Computed values

Task: estimate the RPBE result for off-center H_Al in Ni₂Al₃ [P-3m1] (Al (1a) site) (remark: not checked against measurements).
Answer: defect formation energy relative to the lowest-energy H site at the Ni-rich limit where a native defect becomes spontaneous 1.58 eV, defect formation energy relative to the lowest-energy H site at the Al-rich limit where a native defect becomes spontaneous 2.18 eV and E_f − E_f,min for H sites at mid-range chemical potentials 1.88 eV

Task: estimate the B2GP-PLYP-D3(BJ)//ωB97X-D3(BJ) result for the gas-phase dissociative ionization e⁻ + TaCl3(NH2) → TaCl3⁺ + NH2 + 2 e⁻ (remark: not checked against measurements).
Answer: thermochemical threshold at 0 K 11.61 eV

Q: What does r²SCAN on r²SCAN+rVV10 geometries give for a surface O atom (bonded to Si, and to Al of the adsorbate; 0.9 Å below the adsorbate-free surface's top heavy atom) beside reacted AlEt3 (split into C4H10Al (on O) and C2H5 (on Si)) on dried a-SiO₂ with strained, exposed Si atoms and 1.4 free OH groups per nm² (adsorbate coverage of 0.69 per nm²) (remark: one small patch, and a learned potential made the glass; the surface is metastable, as it has a lower form; other products may be lower)?
A: The ground-state Bader charge of O is -1.62 e and the final-state Bader charge of O, including the core-hole charge is -0.90 e.

Task: estimate the r²SCAN+rVV10 result for a Pca2_1 Hf₀.₅Zr₀.₅O₂ (100) slab in vacuum (2 cation layers) (pristine surfaces, after in-plane lattice relaxation, polar axis [001], Hf and Zr occupying alternate planes, areas and face polarity assigned from the unrelaxed cut) (remark: not checked against measurements).
Answer: E(parent bulk) − E(monoclinic P21/c bulk) 38.7 meV per cation

Task: estimate the r²SCAN+rVV10 result for the band of the antisymmetric Ge-H stretch of GeH3 bonded to Si (2 modes per cell) at the reacting site after the step GeH4(g) → GeH3* + H* (at the two atoms of one dimer (bare Si and bare Si)) on adsorbate-free Si(001)-(2x1) (cell area 2.4 nm²) (remark: the product may have lower forms).
Answer: average length of the bonds undergoing the stretching vibration 1.529 Å and longitudinal Cartesian force constant between the bonded atoms 15.8 eV/Å²

Task: estimate the ωB97M-V//ωB97X-D3(BJ) result for gaseous WH (name: tungsten monohydride) (remark: not checked against measurements; includes a large, rough spin-orbit shift).
Answer: vertical ionisation energy (VIE) 7.93 eV, adiabatic ionisation energy 7.92 eV, vertical electron affinity EA_v 0.97 eV, adiabatic electron affinity EA_ad 0.99 eV and anion vertical detachment energy 1.00 eV

Task: estimate the GGA-PBEsol result for Rb₂Hg₇ [P-3m1] (relaxed using the r2SCAN functional).
Answer: (ρ₀λ)_a, constant mean free path 27.7 ×10⁻¹⁶ Ω m², resistivity–mean free path product for transport along c, constant-λ approximation 26.7 ×10⁻¹⁶ Ω m² and ρλ product (constant mean free path, from the direction-averaged conductivity) 27.4 ×10⁻¹⁶ Ω m²

Task: estimate the ωB97M-V//ωB97X-D3(BJ) result for the gas-phase dissociation MgH(iPr)⁻ → Mg(iPr)⁻ + H (remark: not checked against measurements).
Answer: 0 K dissociation energy 2.12 eV

Task: estimate the r²SCAN + Landauer transport result for P substituting for Sc at the Σ11 (113)[1-10] symmetric tilt grain boundary in L12 Al3Sc (with 1.81 solute atoms per square nanometre) (remark: this method missed its lab check on pure metals' clean boundaries; the solute changed the boundary's structure; may not be converged).
Answer: solute-induced increase in specific grain boundary resistance -0.3 fΩ m², resistance-area product 1.44 fΩ m², average electron reflection coefficient 45.2 % and area-normalized Landauer conductance 0.3140 ×10¹⁵ S/m²

Task: estimate the PBE0-D3(BJ)//ωB97X-D3(BJ) result for the gas-phase dissociative electron attachment e⁻ + AsH2Me → AsHMe + H⁻ (remark: not checked against measurements).
Answer: thermochemical threshold at 0 K 2.40 eV

Q: What does r²SCAN give for a Ga atom (bonded to 5 O; 3.86 Å from the defect) at interstitial H (charge +1; as a hydroxyl; nearest metals Ga at 2.3 Å, Ga at 2.4 Å, Ga at 2.4 Å, Ga at 2.8 Å and Ga at 3.0 Å) in a-Ga₂O₃ (remark: such values missed their lab check; a learned potential made the glass)?
A: The ⁷¹Ga quadrupolar coupling constant C_Q is -19.4 MHz and the asymmetry ηQ of the quadrupole coupling tensor is 0.67.

Q: What does RPBE//rev-vdW-DF2 give for SiH₃N(CH₃)₂* → N(CH₃)₂* + SiH₃* on W(110) (remark: not checked against measurements)?
A: The energy of reaction with all species adsorbed separately is -0.14 eV.